r²SCAN+rVV10 predicts that a free-standing (001) slab of polar orthorhombic (Pca21) HfO2 with 6 cation layers (polar c axis, 1 NH3 adsorbed on each surface per 26 Å² cell, surfaces labeled by the as-cut polarization) (remark: not checked against measurements; the film left that phase as it relaxed, and what it became depends on the search) has a ⟨d_bond⟩ in cation layer 1 from the P+ face of 2.094 angstrom, a ⟨d_bond⟩ in cation layer 2 from the P+ face of 2.108 angstrom, a ⟨d_bond⟩ in cation layer 3 from the P+ face of 2.111 angstrom, a ⟨d_bond⟩ in cation layer 4 from the P+ face of 2.111 angstrom, a ⟨d_bond⟩ in cation layer 5 from the P+ face of 2.108 angstrom and a ⟨d_bond⟩ in cation layer 6 from the P+ face of 2.094 angstrom.

r²SCAN+rVV10 predicts that a free-standing (010) slab of monoclinic (P21/c) Hf0.5Zr0.5O2 with 6 cation layers (alternating Hf/Zr layers, coverage of 4 H2O per 27 Å² surface cell on each side) (remark: not checked against measurements; some molecules are loosely bound and turn easily; sensitive to the arrangement of H) has an avg. bond length (cation layer no. 1 from the higher-vacuum-level surface) of 2.137 angstrom, an avg. bond length (cation layer no. 2 from the higher-vacuum-level surface) of 2.135 angstrom, an avg. bond length (cation layer no. 3 from the higher-vacuum-level surface) of 2.134 angstrom, an avg. bond length (cation layer no. 4 from the higher-vacuum-level surface) of 2.134 angstrom, an avg. bond length (cation layer no. 5 from the higher-vacuum-level surface) of 2.135 angstrom and an avg. bond length (cation layer no. 6 from the higher-vacuum-level surface) of 2.129 angstrom.